tetragonal lanthanum palladium platinum silicide LaPdPtSi [P4/nmm] by r²SCAN => wavelength at the reflectance minimum 420 nm, reflectance at the dip minimum 37 %
tetragonal magnesium mercury selenide MgHg<sub>4</sub>Se<sub>5</sub> [I-4m2] by r2SCAN+rVV10 => compression modulus 50 GPa
tetragonal silver cadmium indium selenide AgCd<sub>2</sub>InSe<sub>4</sub> [I-42m] by r2SCAN+rVV10 => band-gap shift per unit pressure 29.6 meV/GPa, calculated band gap volume deformation potential -1.60 eV, calculated rate of change of the minimum vertical gap with the natural logarithm of volume -1.60 eV, bulk modulus B 54.1 GPa
tetragonal tantalum molybdenum silicide TaMo<sub>4</sub>Si<sub>3</sub> [I4/mcm] by r²SCAN => reflectance at a wavelength of 450 nm 48 %, reflectance at a wavelength of 550 nm 54 %, reflectance at a wavelength of 633 nm 56 %, reflectance at a wavelength of 650 nm 56 %
monoclinic Ba-Ag-Zn compound Ba<sub>2</sub>Ag<sub>3</sub>Zn<sub>2</sub> [C2/m] by r²SCAN => N(E<sub>F</sub>) 0.65 per eV per atom
trigonal Ca-Pd-Au compound Ca<sub>2</sub>PdAu<sub>6</sub> [P-3m1] by HSE06 => calculated E<sub>g</sub> 0.00 eV
CoPtSi4 [P4/mmm] by r²SCAN => Drude plasma frequency 5.06 eV, RMS Fermi velocity 8.25 ×10⁵ m/s, ρλ 16.7 ×10⁻¹⁶ Ω m², smallest intraband plasma frequency 4.47 eV, largest intraband plasma frequency 5.33 eV, ρ<sub>0λ</sub> along the best axis 15.7 ×10⁻¹⁶ Ω m²
Ce2ZrGeN5 [Cmc21] by r²SCAN => spontaneous magnetization 0.014 T, spin polarisation at the Fermi level 14 %
orthorhombic vanadium telluride VTe<sub>3</sub> [Cmcm] by r2SCAN+rVV10 => worst-axis resistivity scaling figure of merit ρ<sub>0</sub> × λ 103 ×10⁻¹⁶ Ω m²
tetragonal Fe-Pt-Be compound FePt<sub>2</sub>Be [P4/mmm] by r²SCAN => imaginary part of the interband dielectric function at 0.5 eV 14, imaginary part of the interband dielectric function at 0.75 eV 14, imaginary part of the interband dielectric function at 1 eV 21, imaginary part of the interband dielectric function at 1.25 eV 19, imaginary part of the interband dielectric function at 1.5 eV 21, imaginary part of the interband dielectric function at 2 eV 21
monoclinic silver tin antimonide AgSn<sub>2</sub>Sb<sub>2</sub> [C2/m] by r2SCAN+rVV10 => Sb 5s orbital occupancy per atom 1.7, Sb 5s-band center vs. E<sub>F</sub> (occupied states) -9.20 eV, Sb 5p orbital occupancy per atom 3.5, Sb 5p-band center vs. E<sub>F</sub> (occupied states) -2.84 eV
orthorhombic Ca-Cu compound CaCu [Cmcm] by r²SCAN (remark: metallic, and in good metals electrons carry most of the heat) => κ<sub>el</sub> at 300 K from the Wiedemann–Franz relation 79 W/(m·K), bulk-to-shear modulus ratio 2.00, P-wave velocity V<sub>P</sub> 4.27 km/s, transverse sound velocity 2.34 km/s, average elastic wave velocity v<sub>m</sub> 2.61 km/s, T<sub>Debye</sub> 271 K, κ<sub>L</sub>,min 0.60 W/(m·K)
half-Heusler TmPdBi by r²SCAN => Fermi-level density of states g(E<sub>F</sub>) in the presence of SOC 0.017 per eV per atom
YMn6As4 [P-6m2] by r²SCAN => Y 4d partial density of states at the Fermi level per eV per Y atom 0.30, Mn 3d partial density of states at the Fermi level per eV per Mn atom 0.48, As 4s partial density of states at the Fermi level per eV per As atom 0.014, As 4p partial density of states at the Fermi level per eV per As atom 0.12
CeRhC2 [P43] by r²SCAN => N(E<sub>F</sub>) 0.25 per eV per atom
orthorhombic cerium iridium silicide CeIr<sub>3</sub>Si<sub>2</sub> [Imma] by r²SCAN => magnetic moment per atom 0.14 μB/atom